SrBeAsH (P3m1) was studied in DFT (r2SCAN), where its bulk over shear modulus equals 1.22, its longitudinal sound speed equals 5.47 km/s, its transverse sound speed equals 3.43 km/s, its mean sound speed equals 3.78 km/s, its Debye temperature equals 443 K and its minimum lattice thermal conductivity equals 1.1 W/(m K). Within DFT (r2SCAN), Hf<sub>2</sub>ZrNi<sub>2</sub>Rh<sub>2</sub>As<sub>4</sub> (Pm) (remark: metallic, and in good metals electrons carry most of the heat) is found to have a bulk over shear modulus of 2.46, a longitudinal sound speed of 4.94 km/s, a transverse sound speed of 2.53 km/s, a mean sound speed of 2.84 km/s, a Debye temperature of 331 K and a minimum lattice thermal conductivity of 0.86 W/(m K).